DFT results

formula	system	method	average length of the stretching bonds [angstrom]	Cartesian harmonic force constant k coupling the two atoms along their bond [eV/Å²]
clean Ir(111) surface	band of the Ir-O stretch of O bonded to C and Ir (one mode per cell) at the reacting site before the step OMe* + H* → MeOH (earlier: MeOH dissociates at a bond to H), 1.0 nm² supercell	r²SCAN+rVV10	1.969	13.0